Crystal  Symmetry  System  Method  Result
rhombohedral Bi2Se3  R-3m  Mo on Bi's site  DD-RSH-CAM  distance from the Mo atom to its nearest neighbour, Se (charge 0) 2.64 Å; displacement of the Mo atom from the lattice site (charge 0) 0.28 Å
cubic ordered Mg0.25Zn0.75Se  P-43m  Mo substitutional on Zn (Mo_Zn), alloy with an ordered atomic arrangement  r2SCAN  distance from the Mo atom to its nearest neighbour, Se (charge +2) 2.46 Å; displacement of the Mo atom from the lattice site (charge +2) 0.02 Å; distance from the Mo atom to its nearest neighbour, Se (charge +1) 2.53 Å; displacement of the Mo atom from the lattice site (charge +1) 0.02 Å; distance from the Mo atom to its nearest neighbour, Se (charge -1) 2.66 Å; displacement of the Mo atom from the lattice site (charge -1) 0.03 Å